Sc5GaN6 [C2/m]
functional: MACE-MPA-0 (machine-learned potential)
enthalpy of formation: -1.61 eV atom⁻¹

Hf2S2SeTe [Pm]
functional: PBE+D3(BJ)
enthalpy of formation: -1.19 eV atom⁻¹